Calculated properties

[HSE06] zinc-blende GeSi in F-43m, La on Ge's site, ordered model, charge -1, La relaxed off the site, like an interstitial beside a vacancy (remark: from a small supercell, whose images affect the defect strongly; rough, as an atom is too loosely held to be harmonic): k_stretch(La–Si) for the 2 nearest Si neighbouring La or its starting site = 6.7 eV/Å², La–Si stretching force constant for the 3rd nearest Si among the neighbors of La and of its initial site = 4.0 eV/Å², k_stretch(La–Ge) for the Ge closest to La among those adjacent to it or to its initial site = 3.4 eV/Å², La–Si bond-stretching force constant (4th closest Si atom among the neighbours of La and of its original site) = 3.7 eV/Å²